Relaxed structures from a DFT study of Ta(NtBu)(NEt2)3 adsorbed on hydroxylated bixbyite In2O3(111), with 3.4 bridging OH per nm²

They can include metastable forms and reference structures, such as a clean host or a free molecule. Learned potentials proposed many of the starting structures, and made any amorphous part.

A slab (C16H51In48N4O78Ta), relaxed in r2SCAN+rVV10 with the first 49 atoms held:
198
Lattice="14.3236 0 0 -7.1618 12.4046 0 0 0 35" pbc="T T F"
H 4.276 0.312 5.001
H 11.913 3.546 5
H 5.291 8.563 5
H 0.086 6.326 5.257
H -1.729 9.163 5.256
H 1.632 9.319 5.257
O 4.125 0.157 5.938
O 12.12 3.493 5.937
O 5.232 8.755 5.94
O -0.043 6.332 6.211
O 1.694 9.202 6.211
O -1.659 9.272 6.21
O 3.449 5.996 6.622
O -3.696 6.417 6.621
O 0.241 12.394 6.621
O 8.838 3.029 6.812
O 5.363 3.233 6.812
O 7.277 6.14 6.812
O 10.528 0.131 6.859
O 2.008 3.218 6.858
O 8.942 9.053 6.859
In -1.904 5.331 7.169
In 3.492 8.091 7.17
In -1.595 11.385 7.169
In 3.666 1.933 7.328
In 7.031 1.986 7.265
In 10.812 2.209 7.328
In 9.084 5.096 7.264
In 5.364 5.319 7.264
In 7 8.26 7.328
In -0.003 8.269 7.389
In 1.7 5.216 7.525
In -3.497 8.32 7.525
In 1.79 11.269 7.525
In 0.347 2.245 7.673
In -5.394 10.978 7.673
In 5.04 11.583 7.672
O 1.87 0.644 7.817
O 12.826 1.298 7.816
O 6.782 10.46 7.818
O -0.257 4.351 8.133
O 3.517 10.007 8.134
O -3.268 10.448 8.133
O 5.279 0.783 8.196
O 11.002 4.181 8.196
O 5.197 7.437 8.195
O -1.653 7.294 8.305
O 1.667 7.327 8.305
O -0.021 10.185 8.306
O 7.315 2.244 9.328
O 5.449 4.944 9.327
O 8.718 5.21 9.327
O 10.551 1.843 9.527
O 3.48 2.341 9.525
O 7.448 8.217 9.524
O 1.938 4.881 9.691
O -3.909 8.28 9.69
O 1.957 11.648 9.689
O 0.29 2.021 9.849
O -5.559 11.139 9.849
O 5.264 11.649 9.848
In 2.055 0.873 10.171
In 5.415 1.282 10.206
In 12.536 1.346 10.17
In 10.502 4.05 10.206
In 5.559 7.07 10.206
In 6.888 10.185 10.166
In 0 4.138 10.317
In -3.581 10.33 10.313
In 3.573 10.34 10.311
In 7.16 4.134 10.364
In 8.76 1.199 10.464
In 3.817 4.216 10.459
In 1.784 6.925 10.457
In 8.899 6.987 10.461
In -2.062 7.393 10.454
In 0.264 10.49 10.452
O -0.299 6.25 10.774
O 1.889 9.029 10.766
O -1.605 9.53 10.777
O -1.935 3.386 10.949
O 5.194 9.04 10.941
O -3.264 12.379 10.945
O 6.873 0.048 11.134
O 10.834 5.934 11.13
O 3.762 6.417 11.13
O 5.604 3.04 11.373
O 8.888 3.331 11.378
O 6.994 6.034 11.374
O 12.651 0.942 12.318
O 1.65 0.976 12.314
O 7.186 10.481 12.316
O 9.132 0.846 12.467
O 0.261 3.945 12.501
O 3.332 4.058 12.459
O 9.012 7.488 12.466
O -3.881 10.193 12.496
O 3.609 10.671 12.484
O 1.484 6.982 12.794
O -1.875 7.625 12.809
O 0.368 10.209 12.804
In 2.105 9.092 12.941
In -0.357 6.037 12.954
In -1.764 9.688 12.957
In -1.695 3.052 13.112
In 5.365 9.419 13.099
In -3.674 12.333 13.102
In 0.001 0 13.219
In 7.329 0.005 13.327
In 3.494 6.041 13.329
In 10.642 6.347 13.323
In 8.963 2.952 13.45
In 5.235 3.167 13.444
In 7.283 6.287 13.447
In 10.837 0.176 13.466
In 1.897 2.936 13.477
In 8.749 9.296 13.474
O 3.785 8.144 13.725
O -2.022 5.056 13.759
O -1.783 11.61 13.786
O 7.054 2.118 13.891
O 8.955 5.048 13.902
O 5.478 5.235 13.892
O 3.689 1.821 14.023
O 10.891 2.267 14.047
O 6.903 8.299 14.061
O 0.043 1.932 14.414
O -5.497 11.402 14.412
O 5.465 11.457 14.405
O 2.265 4.757 14.688
O -4.128 8.113 14.721
O 1.934 11.891 14.702
H 0.698 6.708 15.328
H -0.085 1.951 15.369
H 5.525 11.316 15.357
H -5.413 11.522 15.364
H 2.128 4.917 15.639
H -4.325 7.927 15.644
H 1.878 12.064 15.646
H 4.939 7.107 15.737
H -0.105 4.303 15.832
H -0.913 7.247 15.898
H 4.121 9.426 16.099
H 5.172 1.789 16.213
H 2.974 2.126 16.168
H 5.535 3.525 16.215
C 0.114 7.021 16.201
H 3.242 7.201 16.176
H -1.632 4.905 16.474
H 6.979 7.078 16.566
C 4.253 7.341 16.559
H 0.577 7.934 16.587
C -0.597 4.673 16.735
H 6.795 5.327 16.713
C 5.577 2.607 16.81
C 4.432 8.807 16.944
H 6.627 2.386 17.012
H 1.597 2.781 17.063
C 2.572 2.302 17.175
H 5.474 9.045 17.177
C 0.146 5.908 17.263
C 6.919 6.252 17.281
H 1.635 0.368 17.378
H -0.586 3.885 17.494
N 1.51 5.553 17.547
N 4.439 6.397 17.658
H 7.868 6.201 17.819
H 3.817 9.068 17.809
H 3.323 0.377 17.884
C 2.402 0.962 17.886
N 3.416 3.245 17.904
C 4.799 2.811 18.103
C 5.767 6.451 18.265
H -1.591 6.653 18.345
Ta 3.063 5.137 18.352
C -0.545 6.403 18.54
H 4.823 1.896 18.71
H 5.307 3.572 18.713
H 5.903 7.411 18.787
H 2.084 1.101 18.921
H -0.042 7.291 18.926
H 5.822 5.687 19.05
H -0.508 5.626 19.306
H 2.238 7.712 19.39
H 3.79 7.862 20.221
N 2.956 5.238 20.362
C 2.72 7.703 20.372
H 1.114 3.177 20.501
H 3.596 3.275 20.672
H 2.32 8.542 20.945
C 2.464 6.395 21.099
C 2.981 4.025 21.176
H 1.386 6.306 21.304
C 1.602 3.429 21.446
H 1.684 2.519 22.046
H 0.96 4.127 21.985
H 3.478 4.25 22.132
H 2.963 6.425 22.08

A slab (C16H51In48N4O78Ta), relaxed in r2SCAN+rVV10 with the first 49 atoms held:
198
Lattice="14.3236 0 0 -7.1618 12.4046 0 0 0 35" pbc="T T F"
H 4.276 0.312 5.001
H 11.913 3.546 5
H 5.291 8.563 5
H 0.086 6.326 5.257
H -1.729 9.163 5.256
H 1.632 9.319 5.257
O 4.125 0.157 5.938
O 12.12 3.493 5.937
O 5.232 8.755 5.94
O -0.043 6.332 6.211
O 1.694 9.202 6.211
O -1.659 9.272 6.21
O 3.449 5.996 6.622
O -3.696 6.417 6.621
O 0.241 12.394 6.621
O 8.838 3.029 6.812
O 5.363 3.233 6.812
O 7.277 6.14 6.812
O 10.528 0.131 6.859
O 2.008 3.218 6.858
O 8.942 9.053 6.859
In -1.904 5.331 7.169
In 3.492 8.091 7.17
In -1.595 11.385 7.169
In 3.666 1.933 7.328
In 7.031 1.986 7.265
In 10.812 2.209 7.328
In 9.084 5.096 7.264
In 5.364 5.319 7.264
In 7 8.26 7.328
In -0.003 8.269 7.389
In 1.7 5.216 7.525
In -3.497 8.32 7.525
In 1.79 11.269 7.525
In 0.347 2.245 7.673
In -5.394 10.978 7.673
In 5.04 11.583 7.672
O 1.87 0.644 7.817
O 12.826 1.298 7.816
O 6.782 10.46 7.818
O -0.257 4.351 8.133
O 3.517 10.007 8.134
O -3.268 10.448 8.133
O 5.279 0.783 8.196
O 11.002 4.181 8.196
O 5.197 7.437 8.195
O -1.653 7.294 8.305
O 1.667 7.327 8.305
O -0.021 10.185 8.306
O 7.323 2.244 9.325
O 5.46 4.943 9.319
O 8.722 5.212 9.329
O 10.552 1.841 9.531
O 3.474 2.34 9.518
O 7.449 8.218 9.527
O 1.936 4.883 9.686
O -3.908 8.278 9.689
O 1.966 11.641 9.702
O 0.293 2.022 9.848
O -5.561 11.141 9.85
O 5.25 11.646 9.853
In 2.055 0.872 10.17
In 5.412 1.287 10.198
In 12.54 1.346 10.159
In 10.505 4.05 10.203
In 5.566 7.072 10.203
In 6.884 10.191 10.163
In 0.005 4.143 10.311
In -3.581 10.333 10.309
In 3.562 10.322 10.338
In 7.163 4.132 10.357
In 3.818 4.216 10.439
In 8.763 1.194 10.474
In 1.792 6.934 10.46
In 8.902 6.988 10.464
In -2.059 7.392 10.453
In 0.284 10.478 10.469
O -0.29 6.254 10.777
O 1.904 9.014 10.822
O -1.606 9.534 10.758
O -1.927 3.391 10.94
O 5.198 9.047 10.935
O -3.267 12.386 10.949
O 6.878 0.067 11.116
O 10.838 5.928 11.134
O 3.769 6.393 11.098
O 5.594 3.047 11.357
O 8.891 3.317 11.366
O 6.995 6.031 11.378
O 12.662 0.948 12.303
O 1.647 0.979 12.321
O 7.179 10.492 12.319
O 3.324 4.046 12.445
O 9.13 0.828 12.502
O 0.272 3.946 12.494
O 9.022 7.49 12.466
O -3.882 10.197 12.487
O 3.595 10.657 12.551
O 0.373 10.248 12.746
O 1.497 6.952 12.819
O -1.875 7.627 12.783
In -1.76 9.694 12.93
In -0.351 6.035 12.954
In -1.679 3.068 13.097
In 2.085 9.05 13.073
In 5.381 9.41 13.09
In -3.687 12.338 13.11
In -0.001 0.002 13.232
In 7.282 0.037 13.29
In 3.519 6.018 13.29
In -3.669 6.357 13.325
In 10.875 0.195 13.432
In 8.967 2.981 13.433
In 5.224 3.167 13.427
In 1.895 2.924 13.472
In 7.279 6.295 13.451
In 8.76 9.298 13.474
O 3.861 8.071 13.631
O 7.055 2.156 13.829
O -2.004 5.063 13.781
O -1.799 11.615 13.767
O 8.962 5.062 13.899
O 5.48 5.221 13.894
O 10.894 2.288 13.996
O 3.686 1.829 14.053
O 6.926 8.307 14.057
O 0.027 1.943 14.412
O -5.492 11.407 14.413
O 5.448 11.51 14.419
H 0.015 8.154 14.617
H 1.769 10.928 14.641
O 2.208 4.752 14.709
O -4.097 8.134 14.714
O 1.73 11.874 14.866
H -0.491 9.759 15.172
H -0.111 1.95 15.366
H 5.46 11.436 15.381
H -5.407 11.51 15.367
H 2.254 7.314 15.525
C 0.056 8.854 15.47
H 2.453 4.683 15.636
H -4.293 7.955 15.639
H 4.134 9.075 15.736
N 1.462 9.268 15.693
H 5.924 0.742 15.777
H 7.619 1.108 15.99
H 9.781 1.159 16.033
H 11.501 1.014 16.239
C 2.252 8.148 16.241
H -1.74 8.031 16.272
C 6.712 0.851 16.534
H -2.504 10.634 16.485
C -0.712 8.192 16.607
C 3.672 8.562 16.578
C 10.547 1.014 16.791
H 4.288 7.686 16.796
H -2.997 12.297 16.794
H 6.394 2.946 16.861
H -0.295 7.219 16.873
H 10.565 3.135 17.104
Ta 1.504 11.024 17.07
H 1.776 7.778 17.158
N -0.233 11.98 17.22
H 5.58 10.762 17.313
C -2.653 11.376 17.273
H 13.09 0.102 17.439
C 6.366 2.023 17.446
N 3.153 12.131 17.442
H -0.727 8.815 17.499
H 3.685 9.21 17.456
C 10.53 2.23 17.713
H 5.368 1.935 17.879
H -3.441 11.024 17.945
C 5.547 11.633 17.976
C -1.363 11.597 18.063
H 7.088 2.111 18.262
H 9.614 2.244 18.309
H 11.381 2.256 18.396
C 4.127 11.856 18.494
N 1.452 10.086 18.591
H -1.092 10.681 18.584
H 6.232 11.44 18.804
H -1.537 12.358 18.835
H 3.801 10.965 19.024
H 11.304 0.266 19.231
H 0.276 7.705 19.296
H 2.792 7.826 19.312
H -0.696 9.054 19.905
C 1.45 9.442 19.876
C 0.241 8.509 20.032
H 3.619 9.216 20.026
C 2.72 8.601 20.077
H 0.474 11.128 20.824
H 2.238 11.205 20.869
H 0.239 8.061 21.029
C 1.381 10.535 20.953
H 2.7 8.116 21.056
H 1.375 10.096 21.954

A slab (C16H51In48N4O78Ta), relaxed in r2SCAN+rVV10 with the first 49 atoms held:
198
Lattice="14.3236 0 0 -7.1618 12.4046 0 0 0 35" pbc="T T F"
H 4.276 0.312 5.001
H 11.913 3.546 5
H 5.291 8.563 5
H 0.086 6.326 5.257
H -1.729 9.163 5.256
H 1.632 9.319 5.257
O 4.125 0.157 5.938
O 12.12 3.493 5.937
O 5.232 8.755 5.94
O -0.043 6.332 6.211
O 1.694 9.202 6.211
O -1.659 9.272 6.21
O 3.449 5.996 6.622
O -3.696 6.417 6.621
O 0.241 12.394 6.621
O 8.838 3.029 6.812
O 5.363 3.233 6.812
O 7.277 6.14 6.812
O 10.528 0.131 6.859
O 2.008 3.218 6.858
O 8.942 9.053 6.859
In -1.904 5.331 7.169
In 3.492 8.091 7.17
In -1.595 11.385 7.169
In 3.666 1.933 7.328
In 7.031 1.986 7.265
In 10.812 2.209 7.328
In 9.084 5.096 7.264
In 5.364 5.319 7.264
In 7 8.26 7.328
In -0.003 8.269 7.389
In 1.7 5.216 7.525
In -3.497 8.32 7.525
In 1.79 11.269 7.525
In 0.347 2.245 7.673
In -5.394 10.978 7.673
In 5.04 11.583 7.672
O 1.87 0.644 7.817
O 12.826 1.298 7.816
O 6.782 10.46 7.818
O -0.257 4.351 8.133
O 3.517 10.007 8.134
O -3.268 10.448 8.133
O 5.279 0.783 8.196
O 11.002 4.181 8.196
O 5.197 7.437 8.195
O -1.653 7.294 8.305
O 1.667 7.327 8.305
O -0.021 10.185 8.306
O 7.313 2.242 9.328
O 5.447 4.941 9.326
O 8.716 5.208 9.326
O 10.553 1.842 9.524
O 3.481 2.342 9.524
O 7.445 8.217 9.524
O 1.941 4.882 9.69
O -3.908 8.281 9.688
O 1.96 11.644 9.691
O 0.29 2.022 9.848
O -5.56 11.139 9.848
O 5.261 11.646 9.849
In 2.057 0.873 10.166
In 5.417 1.278 10.207
In 12.536 1.344 10.168
In 10.503 4.051 10.206
In 5.561 7.071 10.204
In 6.887 10.184 10.171
In 0.001 4.14 10.313
In -3.582 10.332 10.315
In 3.573 10.337 10.316
In 7.159 4.131 10.363
In 8.763 1.198 10.461
In 3.819 4.215 10.459
In 1.785 6.925 10.455
In 8.9 6.985 10.456
In -2.065 7.393 10.457
In 0.267 10.488 10.454
O -0.298 6.253 10.768
O 1.887 9.027 10.779
O -1.602 9.535 10.777
O -1.932 3.385 10.947
O 5.188 9.038 10.948
O -3.265 12.383 10.946
O 6.883 0.046 11.135
O 10.835 5.931 11.133
O 3.765 6.423 11.13
O 5.603 3.035 11.379
O 8.888 3.321 11.369
O 6.985 6.027 11.371
O 12.645 0.941 12.316
O 1.651 0.982 12.308
O 7.18 10.483 12.312
O 9.14 0.849 12.466
O 0.266 3.956 12.496
O 3.326 4.067 12.459
O 9.008 7.488 12.451
O -3.879 10.198 12.493
O 3.603 10.662 12.5
O 1.494 6.963 12.791
O -1.879 7.626 12.794
O 0.371 10.202 12.831
In -0.36 6.043 12.944
In 2.107 9.076 12.956
In -1.77 9.693 12.957
In -1.689 3.053 13.104
In 5.355 9.413 13.109
In -3.68 12.347 13.108
In -7.161 12.402 13.21
In 7.337 0.005 13.328
In 3.5 6.046 13.322
In 10.635 6.358 13.337
In 8.963 2.947 13.441
In 5.237 3.159 13.45
In 7.272 6.287 13.44
In 10.839 0.176 13.474
In 1.894 2.933 13.463
In 8.754 9.289 13.47
O -2.017 5.056 13.765
O 3.779 8.134 13.783
O -1.784 11.633 13.757
O 7.057 2.116 13.906
O 8.938 5.039 13.867
O 5.464 5.229 13.899
O 3.676 1.84 14.05
O 6.898 8.297 14.03
O 10.897 2.273 14.059
O 0.04 1.935 14.393
O -5.492 11.412 14.396
O 5.468 11.463 14.409
O 2.199 4.769 14.732
O -4.18 8.075 14.712
O 1.933 11.922 14.727
H 0.131 8.365 15.172
H -0.099 1.969 15.346
H -0.752 6.84 15.412
H 5.544 11.336 15.36
H -5.438 11.497 15.355
H -1.862 9.404 15.499
H 2.536 4.639 15.624
H 1.864 12.217 15.64
H 10.96 4.399 15.728
H -4.271 7.976 15.677
H 0.993 6.94 15.772
C 0.045 7.48 15.811
H -0.611 4.535 16.221
H 7.694 7.058 16.198
H 8.192 9.482 16.238
H -1.702 3.152 16.313
H 9.754 5.521 16.316
H -1.23 11.664 16.317
H 0.098 10.53 16.534
H 8.888 3.279 16.567
C 10.455 4.752 16.634
C -1.894 9.644 16.577
H -2.918 9.971 16.764
C -1.052 3.805 16.903
C -0.915 10.774 16.865
C -0.328 7.871 17.236
H -0.251 3.203 17.345
C 9.678 3.598 17.254
C 7.448 7.099 17.261
H 6.384 7.33 17.346
C 8.021 9.535 17.315
N -1.67 8.435 17.356
H 10.31 2.729 17.452
N -2.9 5.382 17.535
H 6.977 9.822 17.475
H 0.419 8.568 17.639
H 7.636 6.119 17.705
N 9.699 7.836 17.779
H -5.653 10.298 17.752
H -0.27 6.978 17.876
C 8.307 8.167 17.949
H -0.885 10.999 17.933
C -1.852 4.484 18.013
H 9.203 3.901 18.192
Ta -2.987 7.242 18.233
H 12.038 3.709 18.661
H -1.17 5.054 18.656
C 7.964 8.223 19.443
H 6.919 8.507 19.595
H 8.124 7.245 19.9
H -0.57 8.924 19.889
H 8.605 8.947 19.951
H -2.064 9.846 20.045
H 10.149 5.689 20.061
N -2.711 7.174 20.22
C -1.351 9.221 20.589
C 10.735 6.184 20.847
H -2.104 4.62 21.032
C -2.04 8.015 21.196
H -0.893 9.824 21.375
H 10.006 6.696 21.495
C -2.854 5.115 21.65
H -1.299 7.43 21.759
H -2.783 8.356 21.936
H 10.765 4.361 22.008
H -2.354 5.539 22.521

A slab (C16H51In48N4O78Ta), relaxed in r2SCAN+rVV10 with the first 49 atoms held:
198
Lattice="14.3236 0 0 -7.1618 12.4046 0 0 0 35" pbc="T T F"
H 4.276 0.312 5.001
H 11.913 3.546 5
H 5.291 8.563 5
H 0.086 6.326 5.257
H -1.729 9.163 5.256
H 1.632 9.319 5.257
O 4.125 0.157 5.938
O 12.12 3.493 5.937
O 5.232 8.755 5.94
O -0.043 6.332 6.211
O 1.694 9.202 6.211
O -1.659 9.272 6.21
O 3.449 5.996 6.622
O -3.696 6.417 6.621
O 0.241 12.394 6.621
O 8.838 3.029 6.812
O 5.363 3.233 6.812
O 7.277 6.14 6.812
O 10.528 0.131 6.859
O 2.008 3.218 6.858
O 8.942 9.053 6.859
In -1.904 5.331 7.169
In 3.492 8.091 7.17
In -1.595 11.385 7.169
In 3.666 1.933 7.328
In 7.031 1.986 7.265
In 10.812 2.209 7.328
In 9.084 5.096 7.264
In 5.364 5.319 7.264
In 7 8.26 7.328
In -0.003 8.269 7.389
In 1.7 5.216 7.525
In -3.497 8.32 7.525
In 1.79 11.269 7.525
In 0.347 2.245 7.673
In -5.394 10.978 7.673
In 5.04 11.583 7.672
O 1.87 0.644 7.817
O 12.826 1.298 7.816
O 6.782 10.46 7.818
O -0.257 4.351 8.133
O 3.517 10.007 8.134
O -3.268 10.448 8.133
O 5.279 0.783 8.196
O 11.002 4.181 8.196
O 5.197 7.437 8.195
O -1.653 7.294 8.305
O 1.667 7.327 8.305
O -0.021 10.185 8.306
O 7.314 2.248 9.329
O 5.45 4.945 9.329
O 8.719 5.213 9.329
O 10.549 1.844 9.524
O 3.482 2.347 9.523
O 7.448 8.214 9.527
O 1.943 4.881 9.69
O -3.908 8.281 9.69
O 1.956 11.643 9.692
O 0.29 2.02 9.846
O -5.56 11.142 9.846
O 5.258 11.646 9.847
In 2.058 0.876 10.163
In 5.418 1.285 10.204
In 12.533 1.345 10.162
In 10.502 4.054 10.208
In 5.565 7.07 10.206
In 6.885 10.183 10.165
In 0.002 4.136 10.311
In -3.58 10.337 10.309
In 3.569 10.334 10.314
In 7.163 4.136 10.368
In 8.76 1.198 10.462
In 3.82 4.217 10.463
In 1.788 6.925 10.455
In 8.904 6.988 10.469
In -2.06 7.394 10.454
In 0.262 10.485 10.46
O -0.293 6.248 10.767
O 1.886 9.022 10.781
O -1.609 9.53 10.781
O -1.932 3.385 10.943
O 5.187 9.035 10.943
O -3.264 12.392 10.942
O 6.876 0.049 11.132
O 10.839 5.935 11.135
O 3.766 6.42 11.134
O 5.603 3.04 11.38
O 8.889 3.33 11.379
O 6.994 6.032 11.381
O 12.642 0.94 12.308
O 1.651 0.991 12.307
O 7.176 10.481 12.3
O 9.132 0.849 12.464
O 0.268 3.944 12.492
O 3.331 4.066 12.467
O 9.021 7.485 12.473
O -3.886 10.217 12.475
O 3.602 10.658 12.491
O 1.492 6.964 12.805
O -1.853 7.616 12.798
O 0.361 10.203 12.808
In -0.351 6.024 12.941
In 2.1 9.083 12.963
In -1.789 9.68 12.967
In -1.698 3.046 13.103
In 5.357 9.41 13.104
In -3.68 12.348 13.099
In 14.318 -0.001 13.195
In 3.503 6.05 13.326
In -3.67 6.365 13.338
In 0.173 12.403 13.32
In 10.836 0.17 13.464
In 1.894 2.932 13.468
In 8.966 2.954 13.452
In 5.239 3.16 13.45
In 7.283 6.285 13.455
In 8.756 9.304 13.464
O -2.017 5.044 13.755
O 3.779 8.139 13.782
O -1.785 11.616 13.769
O 7.055 2.113 13.907
O 8.963 5.051 13.898
O 5.47 5.229 13.904
O 6.906 8.298 14.03
O 3.68 1.833 14.058
O 10.891 2.261 14.05
O 0.028 1.942 14.402
O -5.533 11.421 14.375
O 5.465 11.455 14.398
O 2.191 4.777 14.726
O -4.063 8.203 14.658
O 1.947 11.885 14.701
H 5.544 11.328 15.35
H -5.487 11.525 15.332
H -0.109 1.94 15.356
H -1.348 6.866 15.433
H 0.823 7.625 15.399
H 0.063 9.237 15.42
H 2.493 4.67 15.633
H -4.035 8.238 15.632
H 1.878 12.15 15.623
H -2.853 11.977 15.891
C 0.695 8.542 15.982
H 8.653 6.831 16.114
H 1.683 8.996 16.095
H 7.908 9.253 16.233
H 6.234 0.502 16.347
H -1.109 4.556 16.291
H -0.067 11.369 16.431
H -2.63 6.421 16.533
C -1.56 6.634 16.485
H -4.111 10.886 16.459
H 2.368 0.868 16.703
H 0.298 5.517 16.74
C -3.388 11.636 16.787
C -0.776 5.397 16.901
C -0.423 12.215 17.024
C 8.411 6.75 17.175
H 7.362 6.459 17.268
N -1.31 7.809 17.311
C 0.084 8.251 17.35
C 7.765 9.17 17.313
H 7.599 0.335 17.45
C 3.05 0.412 17.428
H 6.712 8.925 17.478
H 9.033 5.958 17.6
H 3.746 1.197 17.728
N -4.269 8.467 17.718
N -2.475 10.93 17.68
H 7.985 10.131 17.787
H 0.701 7.506 17.87
C 8.675 8.079 17.893
H -0.95 5.165 17.955
H 0.137 9.16 17.965
C -1.339 11.726 18.14
Ta -2.615 9.007 18.191
H 2.483 0.096 18.307
H 5.468 0.183 18.723
H -0.763 11.117 18.846
C 8.371 7.914 19.388
H 7.343 7.574 19.541
H 9.051 7.182 19.829
H 8.503 8.863 19.91
H -2.603 6.143 20.145
H -0.615 7.621 20.184
N -2.269 8.889 20.153
H -3.882 10.177 20.455
C -1.476 7.858 20.815
C -2.261 6.579 21.087
C -3.107 9.682 21.051
H -1.877 11.458 21.122
H -1.641 5.842 21.604
H -3.139 6.774 21.706
H -1.071 8.252 21.756
H -3.642 9.027 21.753
C -2.328 10.747 21.816
H -1.53 10.306 22.415
H -2.988 11.295 22.492

The free adsorbate (C16H39N4Ta), relaxed in r2SCAN+rVV10:
60
C16H39N4Ta
Ta 0.07 0.089 0.042
C -3.711 0.175 -1.447
C -2.976 0.986 -0.372
C -3.065 2.48 -0.71
C -3.625 0.734 0.994
N -1.597 0.593 -0.346
H -3.247 0.337 -2.422
H -4.762 0.469 -1.507
H -3.663 -0.89 -1.216
H -4.105 2.814 -0.73
H -2.621 2.671 -1.689
H -2.524 3.066 0.035
H -3.09 1.283 1.771
H -3.59 -0.33 1.24
H -4.671 1.051 0.997
C -1.805 -3.232 -0.362
C -0.826 -2.546 -1.309
N 0.213 -1.799 -0.604
C 1.346 -2.621 -0.186
C 2.301 -2.992 -1.317
H -2.336 -2.482 0.229
H -1.292 -3.906 0.326
H -2.544 -3.817 -0.917
H -1.371 -1.855 -1.954
H -0.366 -3.295 -1.966
H 0.984 -3.541 0.298
H 1.902 -2.083 0.592
H 1.789 -3.544 -2.107
H 3.111 -3.623 -0.944
H 2.738 -2.099 -1.764
C 3.055 0.583 -2.547
C 2.646 0.866 -1.106
N 1.266 1.319 -0.949
C 0.916 2.511 -1.714
C 1.733 3.742 -1.34
H 4.042 0.118 -2.576
H 3.105 1.499 -3.135
H 2.338 -0.089 -3.023
H 3.342 1.588 -0.658
H 2.769 -0.053 -0.513
H 1.023 2.319 -2.791
H -0.142 2.704 -1.537
H 2.794 3.613 -1.561
H 1.383 4.608 -1.904
H 1.632 3.964 -0.276
C 2.396 1.55 2.294
C 1.232 0.839 2.953
N 0.421 0.073 2.025
C -0.6 -0.723 2.711
C -0.06 -1.992 3.365
H 2.955 2.125 3.034
H 2.054 2.231 1.513
H 3.082 0.832 1.838
H 0.599 1.575 3.476
H 1.626 0.174 3.733
H -1.116 -0.1 3.458
H -1.37 -1.012 1.986
H -0.867 -2.538 3.86
H 0.383 -2.644 2.611
H 0.7 -1.771 4.115
